Computed values

At the r2SCAN on HSE06 geometries level, Ni replacing B (Ni_B) in c-boron nitride (charge +1, spin 1, about Cs symmetry, nucleus: B with 4 N at 1.55 to 1.57 Å, 2.58 Å from the atom with the most spin) shows a quadrupole coupling eQVzz/h of ¹¹B of -0.31 MHz and a net spin on the atom (in its Voronoi cell) of -0.003 electrons.